We ran HSE06 on Li_Ga–Ge_Ga in GaN (gallium nitride) (most stable geometry for each charge state) (remark: not checked against measurements) and found that its CTL (0/-1) referenced to the valence band edge, cell volume changed hydrostatically by -1.5% is 0.802 eV, its CTL (0/-1) referenced to the valence band edge, cell volume changed hydrostatically by +1.5% is 0.853 eV, its defect level E(0/-1) − Ev, (001) biaxial strain of -2% is 0.655 eV, its defect level E(0/-1) − Ev, (001) biaxial strain of +2% is 0.832 eV, its (0/-1) charge transition level above the VBM at -1% strain under uniaxial stress along [100], most favorable defect orientation is 0.764 eV and its (0/-1) charge transition level above the VBM at +1% strain under uniaxial stress along [100], most favorable defect orientation is 0.818 eV.